Relaxed structures from a DFT study of an uncharged 180° domain wall in an SnS-type monolayer of Sn2SSe (Sn and S above, Sn and Se below)

They can include metastable forms, forms that only their symmetry keeps from distorting, and reference structures, such as a clean host or a free molecule. Many lattices were held, and may come from another functional.

A free-standing sheet (6 S, 6 Se and 12 Sn atoms), relaxed in r2SCAN+rVV10:
24
Lattice="4.452 0 0 0 24.3691 0 0 0 17" pbc="T T F"
Sn 2.574 2.045 7.06
Sn 2.738 6.092 7.072
Sn 2.574 10.14 7.06
Sn 2.283 14.229 7.06
Sn 2.119 18.277 7.072
Sn 2.283 22.325 7.06
Se 0.202 0 7.218
Se 0.202 12.185 7.218
Se 0.239 4.052 7.328
Se 0.239 8.132 7.328
Se 0.166 16.237 7.328
Se 0.166 20.317 7.328
S 2.409 1.978 9.601
S 2.464 6.092 9.621
S 2.409 10.206 9.601
S 2.448 14.163 9.601
S 2.393 18.277 9.621
S 2.448 22.391 9.601
Sn 0.202 0 9.877
Sn 0.202 12.185 9.877
Sn 0.722 4.057 9.971
Sn 0.722 8.127 9.971
Sn 4.135 16.242 9.971
Sn 4.135 20.312 9.971

A free-standing sheet (6 S, 6 Se and 12 Sn atoms), relaxed in r2SCAN+rVV10:
24
Lattice="4.452 0 0 0 24.3691 0 0 0 17" pbc="T T F"
Sn 2.555 2.031 7.026
Sn 2.555 6.092 7.026
Sn 2.555 10.154 7.026
Sn 2.555 14.215 7.026
Sn 2.555 18.277 7.026
Sn 2.555 22.338 7.026
Se 0.001 0 7.327
Se 0.001 4.062 7.327
Se 0.001 8.123 7.327
Se 0.001 12.185 7.327
Se 0.001 16.246 7.327
Se 0.001 20.308 7.327
S 2.209 2.031 9.576
S 2.209 6.092 9.576
S 2.209 10.154 9.576
S 2.209 14.215 9.576
S 2.209 18.277 9.576
S 2.209 22.338 9.576
Sn 0.496 0 9.974
Sn 0.496 4.062 9.974
Sn 0.496 8.123 9.974
Sn 0.496 12.185 9.974
Sn 0.496 16.246 9.974
Sn 0.496 20.308 9.974

A free-standing sheet (6 S, 6 Se and 12 Sn atoms), relaxed in r2SCAN+rVV10:
24
Lattice="4.452 0 0 0 24.3691 0 0 0 17" pbc="T T F"
Sn 2.428 2.031 7.058
Sn 2.701 6.096 7.058
Sn 2.701 10.15 7.058
Sn 2.428 14.215 7.058
Sn 2.156 18.281 7.058
Sn 2.156 22.335 7.058
Se 0.175 0.009 7.283
Se 0.23 4.052 7.283
Se 0.242 8.123 7.324
Se 0.23 12.194 7.283
Se 0.175 16.237 7.283
Se 0.163 20.308 7.324
S 2.428 2.031 9.596
S 2.44 6.079 9.606
S 2.44 10.167 9.606
S 2.428 14.215 9.596
S 2.417 18.264 9.606
S 2.417 22.351 9.606
Sn 0.609 4.065 9.933
Sn 0.609 12.181 9.933
Sn 4.248 16.25 9.933
Sn 4.248 24.365 9.933
Sn 0.725 8.123 9.97
Sn 4.132 20.308 9.97

A free-standing sheet (10 S, 10 Se and 20 Sn atoms), relaxed in r2SCAN+rVV10:
40
Lattice="4.452 0 0 0 40.6151 0 0 0 17" pbc="T T F"
Sn 2.792 6.092 7.049
Sn 2.82 10.154 7.036
Sn 2.792 14.215 7.049
Sn 2.065 26.4 7.049
Sn 2.036 30.461 7.036
Sn 2.065 34.523 7.049
Sn 2.59 2.045 7.052
Sn 2.59 18.263 7.052
Sn 2.267 22.353 7.052
Sn 2.267 38.57 7.052
Se 0.202 0 7.215
Se 0.202 20.308 7.215
Se 0.243 4.046 7.328
Se 0.267 8.119 7.332
Se 0.267 12.188 7.332
Se 0.243 16.261 7.328
Se 0.162 24.354 7.328
Se 0.138 28.427 7.332
Se 0.138 32.496 7.332
Se 0.162 36.569 7.328
S 2.41 1.979 9.594
S 2.475 6.092 9.598
S 2.481 10.154 9.585
S 2.475 14.215 9.598
S 2.41 18.329 9.594
S 2.447 22.286 9.594
S 2.382 26.4 9.598
S 2.376 30.461 9.585
S 2.382 34.523 9.598
S 2.447 38.636 9.594
Sn 0.202 0 9.873
Sn 0.202 20.308 9.873
Sn 0.737 4.063 9.969
Sn 0.759 8.127 9.98
Sn 0.759 12.18 9.98
Sn 0.737 16.245 9.969
Sn 4.119 24.371 9.969
Sn 4.097 28.435 9.98
Sn 4.097 32.488 9.98
Sn 4.119 36.552 9.969

A free-standing sheet (10 S, 10 Se and 20 Sn atoms), relaxed in r2SCAN+rVV10:
40
Lattice="4.452 0 0 0 40.6151 0 0 0 17" pbc="T T F"
Sn 2.555 2.031 7.026
Sn 2.555 6.092 7.026
Sn 2.555 10.154 7.026
Sn 2.555 14.215 7.026
Sn 2.555 18.277 7.026
Sn 2.555 22.338 7.026
Sn 2.555 26.4 7.026
Sn 2.555 30.461 7.026
Sn 2.555 34.523 7.026
Sn 2.555 38.584 7.026
Se 0.001 0 7.327
Se 0.001 4.062 7.327
Se 0.001 8.123 7.327
Se 0.001 12.185 7.327
Se 0.001 16.246 7.327
Se 0.001 20.308 7.327
Se 0.001 24.369 7.327
Se 0.001 28.431 7.327
Se 0.001 32.492 7.327
Se 0.001 36.554 7.327
S 2.209 2.031 9.576
S 2.209 6.092 9.576
S 2.209 10.154 9.576
S 2.209 14.215 9.576
S 2.209 18.277 9.576
S 2.209 22.338 9.576
S 2.209 26.4 9.576
S 2.209 30.461 9.576
S 2.209 34.523 9.576
S 2.209 38.584 9.576
Sn 0.496 0 9.974
Sn 0.496 4.062 9.974
Sn 0.496 8.123 9.974
Sn 0.496 12.185 9.974
Sn 0.496 16.246 9.974
Sn 0.496 20.308 9.974
Sn 0.496 24.369 9.974
Sn 0.496 28.431 9.974
Sn 0.496 32.492 9.974
Sn 0.496 36.554 9.974

A free-standing sheet (10 S, 10 Se and 20 Sn atoms), relaxed in r2SCAN+rVV10:
40
Lattice="4.452 0 0 0 40.6151 0 0 0 17" pbc="T T F"
Sn 2.81 10.153 7.025
Sn 2.81 14.216 7.025
Sn 2.046 30.46 7.025
Sn 2.046 34.524 7.025
Sn 2.428 2.031 7.066
Sn 2.728 6.094 7.052
Sn 2.728 18.275 7.052
Sn 2.428 22.338 7.066
Sn 2.129 26.402 7.052
Sn 2.129 38.582 7.052
Se 0.175 0.013 7.294
Se 0.23 4.048 7.294
Se 0.254 8.114 7.324
Se 0.263 12.185 7.317
Se 0.254 16.255 7.324
Se 0.23 20.321 7.294
Se 0.175 24.356 7.294
Se 0.151 28.422 7.324
Se 0.142 32.492 7.317
Se 0.151 36.563 7.324
S 2.428 2.031 9.605
S 2.445 6.086 9.6
S 2.475 10.158 9.574
S 2.475 14.211 9.574
S 2.445 18.283 9.6
S 2.428 22.338 9.605
S 2.412 26.394 9.6
S 2.382 30.466 9.574
S 2.382 34.519 9.574
S 2.412 38.591 9.6
Sn 0.619 4.072 9.941
Sn 0.619 20.297 9.941
Sn 4.238 24.379 9.941
Sn 4.238 40.605 9.941
Sn 0.747 8.137 9.97
Sn 0.756 12.185 9.966
Sn 0.747 16.232 9.97
Sn 4.11 28.444 9.97
Sn 4.101 32.492 9.966
Sn 4.11 36.54 9.97

A free-standing sheet (6 S, 6 Se and 12 Sn atoms), relaxed in PBEsol:
24
Lattice="4.2252 0 0 0 24.8116 0 0 0 17" pbc="T T F"
Sn 2.324 2.069 7.138
Sn 2.342 6.203 7.141
Sn 2.324 10.337 7.138
Sn 2.286 14.475 7.138
Sn 2.268 18.609 7.141
Sn 2.286 22.743 7.138
Se 0.192 0 7.176
Se 0.206 4.136 7.189
Se 0.206 8.27 7.189
Se 0.192 12.406 7.176
Se 0.178 16.541 7.189
Se 0.178 20.676 7.189
S 2.296 2.059 9.698
S 2.293 6.203 9.703
S 2.296 10.346 9.698
S 2.314 14.465 9.698
S 2.316 18.609 9.703
S 2.314 22.752 9.698
Sn 0.192 0 9.854
Sn 0.367 4.132 9.866
Sn 0.367 8.274 9.866
Sn 0.192 12.406 9.854
Sn 0.018 16.538 9.866
Sn 0.018 20.679 9.866

A free-standing sheet (6 S, 6 Se and 12 Sn atoms), relaxed in PBEsol:
24
Lattice="4.2252 0 0 0 24.8116 0 0 0 17" pbc="T T F"
Sn 2.324 2.068 7.122
Sn 2.324 6.203 7.122
Sn 2.324 10.338 7.122
Sn 2.324 14.473 7.122
Sn 2.324 18.609 7.122
Sn 2.324 22.744 7.122
Se 0.104 0 7.2
Se 0.104 4.135 7.2
Se 0.104 8.271 7.2
Se 0.104 12.406 7.2
Se 0.104 16.541 7.2
Se 0.104 20.676 7.2
S 2.197 2.068 9.685
S 2.197 6.203 9.685
S 2.197 10.338 9.685
S 2.197 14.473 9.685
S 2.197 18.609 9.685
S 2.197 22.744 9.685
Sn 0.369 0 9.878
Sn 0.369 4.135 9.878
Sn 0.369 8.271 9.878
Sn 0.369 12.406 9.878
Sn 0.369 16.541 9.878
Sn 0.369 20.676 9.878

A free-standing sheet (6 S, 6 Se and 12 Sn atoms), relaxed in PBEsol:
24
Lattice="4.2252 0 0 0 24.8116 0 0 0 17" pbc="T T F"
Sn 2.305 2.068 7.138
Sn 2.339 6.204 7.14
Sn 2.339 10.337 7.14
Sn 2.305 14.473 7.138
Sn 2.271 18.609 7.14
Sn 2.271 22.743 7.14
Se 0.184 -0.001 7.18
Se 0.2 4.136 7.18
Se 0.208 8.271 7.192
Se 0.2 12.405 7.18
Se 0.184 16.542 7.18
Se 0.176 20.676 7.192
S 2.305 2.068 9.697
S 2.293 6.195 9.701
S 2.293 10.346 9.701
S 2.305 14.473 9.697
S 2.317 18.601 9.701
S 2.317 22.752 9.701
Sn 0.088 0.003 9.858
Sn 0.296 4.132 9.858
Sn 0.389 8.271 9.869
Sn 0.296 12.409 9.858
Sn 0.088 16.538 9.858
Sn 4.221 20.676 9.869

A free-standing sheet (10 S, 10 Se and 20 Sn atoms), relaxed in PBEsol:
40
Lattice="4.2252 0 0 0 41.3526 0 0 0 17" pbc="T T F"
Sn 2.334 2.069 7.125
Sn 2.385 6.203 7.137
Sn 2.403 10.338 7.145
Sn 2.385 14.473 7.137
Sn 2.334 18.608 7.125
Sn 2.275 22.745 7.125
Sn 2.225 26.88 7.137
Sn 2.206 31.014 7.145
Sn 2.225 35.149 7.137
Sn 2.275 39.284 7.125
Se 0.192 0 7.156
Se 0.21 4.138 7.183
Se 0.217 8.272 7.21
Se 0.217 12.405 7.21
Se 0.21 16.538 7.183
Se 0.192 20.676 7.156
Se 0.174 24.814 7.183
Se 0.167 28.948 7.21
Se 0.167 33.081 7.21
Se 0.174 37.215 7.183
S 2.297 2.051 9.684
S 2.302 6.187 9.701
S 2.308 10.338 9.709
S 2.302 14.489 9.701
S 2.297 18.625 9.684
S 2.312 22.728 9.684
S 2.307 26.864 9.701
S 2.301 31.014 9.709
S 2.307 35.165 9.701
S 2.312 39.301 9.684
Sn 0.192 0 9.838
Sn 0.192 20.676 9.838
Sn 0.399 4.128 9.862
Sn 0.463 8.267 9.887
Sn 0.463 12.409 9.887
Sn 0.399 16.549 9.862
Sn 4.211 24.804 9.862
Sn 4.147 28.943 9.887
Sn 4.147 33.086 9.887
Sn 4.211 37.225 9.862

A free-standing sheet (10 S, 10 Se and 20 Sn atoms), relaxed in PBEsol:
40
Lattice="4.2252 0 0 0 41.3526 0 0 0 17" pbc="T T F"
Sn 2.324 2.068 7.122
Sn 2.324 6.203 7.122
Sn 2.324 10.338 7.122
Sn 2.324 14.473 7.122
Sn 2.324 18.609 7.122
Sn 2.324 22.744 7.122
Sn 2.324 26.879 7.122
Sn 2.324 31.014 7.122
Sn 2.324 35.15 7.122
Sn 2.324 39.285 7.122
Se 0.104 0 7.2
Se 0.104 4.135 7.2
Se 0.104 8.271 7.2
Se 0.104 12.406 7.2
Se 0.104 16.541 7.2
Se 0.104 20.676 7.2
Se 0.104 24.812 7.2
Se 0.104 28.947 7.2
Se 0.104 33.082 7.2
Se 0.104 37.217 7.2
S 2.197 2.068 9.685
S 2.197 6.203 9.685
S 2.197 10.338 9.685
S 2.197 14.473 9.685
S 2.197 18.609 9.685
S 2.197 22.744 9.685
S 2.197 26.879 9.685
S 2.197 31.014 9.685
S 2.197 35.15 9.685
S 2.197 39.285 9.685
Sn 0.369 0 9.878
Sn 0.369 4.135 9.878
Sn 0.369 8.271 9.878
Sn 0.369 12.406 9.878
Sn 0.369 16.541 9.878
Sn 0.369 20.676 9.878
Sn 0.369 24.812 9.878
Sn 0.369 28.947 9.878
Sn 0.369 33.082 9.878
Sn 0.369 37.217 9.878

A free-standing sheet (10 S, 10 Se and 20 Sn atoms), relaxed in PBEsol:
40
Lattice="4.2252 0 0 0 41.3526 0 0 0 17" pbc="T T F"
Sn 2.305 2.068 7.124
Sn 2.363 6.203 7.131
Sn 2.398 10.338 7.141
Sn 2.398 14.474 7.141
Sn 2.363 18.608 7.131
Sn 2.305 22.744 7.124
Sn 2.246 26.88 7.131
Sn 2.212 31.014 7.141
Sn 2.212 35.15 7.141
Sn 2.246 39.285 7.131
Se 0.182 -0.001 7.167
Se 0.202 4.136 7.167
Se 0.215 8.272 7.199
Se 0.217 12.406 7.212
Se 0.215 16.539 7.199
Se 0.202 20.675 7.167
Se 0.182 24.813 7.167
Se 0.17 28.948 7.199
Se 0.167 33.082 7.212
Se 0.17 37.216 7.199
S 2.305 2.068 9.682
S 2.297 6.183 9.692
S 2.306 10.331 9.706
S 2.306 14.481 9.706
S 2.297 18.628 9.692
S 2.305 22.744 9.682
S 2.313 26.86 9.692
S 2.303 31.007 9.706
S 2.303 35.157 9.706
S 2.313 39.305 9.692
Sn 0.07 0.006 9.848
Sn 0.314 4.13 9.848
Sn 0.314 20.682 9.848
Sn 0.07 24.806 9.848
Sn 0.443 8.264 9.877
Sn 0.466 12.406 9.888
Sn 0.443 16.547 9.877
Sn 4.166 28.94 9.877
Sn 4.144 33.082 9.888
Sn 4.166 37.224 9.877

A free-standing sheet (6 S, 6 Se and 12 Sn atoms), relaxed in LDA:
24
Lattice="4.1769 0 0 0 24.5857 0 0 0 17" pbc="T T F"
Sn 2.294 2.049 7.118
Sn 2.294 6.146 7.118
Sn 2.294 10.244 7.118
Sn 2.294 14.342 7.118
Sn 2.294 18.439 7.118
Sn 2.294 22.537 7.118
Se 0.106 0 7.22
Se 0.106 4.098 7.22
Se 0.106 8.195 7.22
Se 0.106 12.293 7.22
Se 0.106 16.39 7.22
Se 0.106 20.488 7.22
S 2.181 2.049 9.669
S 2.181 6.146 9.669
S 2.181 10.244 9.669
S 2.181 14.342 9.669
S 2.181 18.439 9.669
S 2.181 22.537 9.669
Sn 0.355 0 9.882
Sn 0.355 4.098 9.882
Sn 0.355 8.195 9.882
Sn 0.355 12.293 9.882
Sn 0.355 16.39 9.882
Sn 0.355 20.488 9.882

A free-standing sheet (6 S, 6 Se and 12 Sn atoms), relaxed in LDA:
24
Lattice="4.1769 0 0 0 24.5857 0 0 0 17" pbc="T T F"
Sn 2.278 2.049 7.135
Sn 2.303 6.147 7.137
Sn 2.303 10.244 7.137
Sn 2.278 14.342 7.135
Sn 2.254 18.44 7.137
Sn 2.254 22.536 7.137
Se 0.185 0 7.2
Se 0.195 4.098 7.2
Se 0.2 8.195 7.206
Se 0.195 12.293 7.2
Se 0.185 16.39 7.2
Se 0.18 20.488 7.206
S 2.278 2.049 9.683
S 2.271 6.142 9.686
S 2.271 10.248 9.686
S 2.278 14.342 9.683
S 2.285 18.435 9.686
S 2.285 22.541 9.686
Sn 0.12 0.002 9.863
Sn 0.26 4.096 9.863
Sn 0.333 8.195 9.869
Sn 0.26 12.295 9.863
Sn 0.12 16.389 9.863
Sn 0.047 20.488 9.869

A free-standing sheet (10 S, 10 Se and 20 Sn atoms), relaxed in LDA:
40
Lattice="4.1769 0 0 0 40.9762 0 0 0 17" pbc="T T F"
Sn 2.303 2.05 7.124
Sn 2.346 6.147 7.133
Sn 2.363 10.244 7.14
Sn 2.346 14.341 7.133
Sn 2.303 18.439 7.124
Sn 2.254 22.538 7.124
Sn 2.21 26.635 7.133
Sn 2.194 30.732 7.14
Sn 2.21 34.829 7.133
Sn 2.254 38.927 7.124
Se 0.19 0 7.18
Se 0.204 4.1 7.2
Se 0.21 8.197 7.226
Se 0.21 12.292 7.226
Se 0.204 16.388 7.2
Se 0.19 20.488 7.18
Se 0.176 24.588 7.2
Se 0.17 28.685 7.226
Se 0.17 32.78 7.226
Se 0.176 36.876 7.2
S 2.273 2.036 9.671
S 2.278 6.132 9.685
S 2.283 10.244 9.693
S 2.278 14.356 9.685
S 2.273 18.452 9.671
S 2.283 22.524 9.671
S 2.279 26.62 9.685
S 2.273 30.732 9.693
S 2.279 34.844 9.685
S 2.283 38.94 9.671
Sn 0.19 0 9.847
Sn 0.19 20.488 9.847
Sn 0.367 4.092 9.865
Sn 0.434 8.192 9.888
Sn 0.434 12.296 9.888
Sn 0.367 16.396 9.865
Sn 0.013 24.58 9.865
Sn 4.122 28.68 9.888
Sn 4.122 32.784 9.888
Sn 0.013 36.884 9.865

A free-standing sheet (10 S, 10 Se and 20 Sn atoms), relaxed in LDA:
40
Lattice="4.1769 0 0 0 40.9762 0 0 0 17" pbc="T T F"
Sn 2.294 2.049 7.12
Sn 2.294 6.146 7.12
Sn 2.294 10.244 7.12
Sn 2.294 14.342 7.12
Sn 2.294 18.439 7.12
Sn 2.294 22.537 7.12
Sn 2.294 26.635 7.12
Sn 2.294 30.732 7.12
Sn 2.294 34.83 7.12
Sn 2.294 38.927 7.12
Se 0.106 0 7.217
Se 0.106 4.098 7.217
Se 0.106 8.195 7.217
Se 0.106 12.293 7.217
Se 0.106 16.39 7.217
Se 0.106 20.488 7.217
Se 0.106 24.586 7.217
Se 0.106 28.683 7.217
Se 0.106 32.781 7.217
Se 0.106 36.879 7.217
S 2.181 2.049 9.671
S 2.181 6.146 9.671
S 2.181 10.244 9.671
S 2.181 14.342 9.671
S 2.181 18.439 9.671
S 2.181 22.537 9.671
S 2.181 26.635 9.671
S 2.181 30.732 9.671
S 2.181 34.83 9.671
S 2.181 38.927 9.671
Sn 0.355 0 9.881
Sn 0.355 4.098 9.881
Sn 0.355 8.195 9.881
Sn 0.355 12.293 9.881
Sn 0.355 16.39 9.881
Sn 0.355 20.488 9.881
Sn 0.355 24.586 9.881
Sn 0.355 28.683 9.881
Sn 0.355 32.781 9.881
Sn 0.355 36.879 9.881

A free-standing sheet (10 S, 10 Se and 20 Sn atoms), relaxed in LDA:
40
Lattice="4.1769 0 0 0 40.9762 0 0 0 17" pbc="T T F"
Sn 2.278 2.049 7.122
Sn 2.329 6.147 7.128
Sn 2.358 10.244 7.137
Sn 2.358 14.342 7.137
Sn 2.329 18.439 7.128
Sn 2.278 22.537 7.122
Sn 2.228 26.635 7.128
Sn 2.198 30.732 7.137
Sn 2.198 34.83 7.137
Sn 2.228 38.927 7.128
Se 0.182 -0.001 7.188
Se 0.198 4.098 7.188
Se 0.208 8.197 7.216
Se 0.21 12.293 7.228
Se 0.208 16.389 7.216
Se 0.198 20.487 7.188
Se 0.182 24.587 7.188
Se 0.172 28.685 7.216
Se 0.169 32.781 7.228
Se 0.172 36.877 7.216
S 2.278 2.049 9.669
S 2.274 6.129 9.678
S 2.281 10.237 9.689
S 2.281 14.349 9.689
S 2.274 18.456 9.678
S 2.278 22.537 9.669
S 2.283 26.618 9.678
S 2.275 30.725 9.689
S 2.275 34.837 9.689
S 2.283 38.944 9.678
Sn 0.089 0.005 9.854
Sn 0.291 4.093 9.854
Sn 0.413 8.19 9.879
Sn 0.438 12.293 9.89
Sn 0.413 16.396 9.879
Sn 0.291 20.493 9.854
Sn 0.089 24.581 9.854
Sn 4.144 28.678 9.879
Sn 4.119 32.781 9.89
Sn 4.144 36.884 9.879
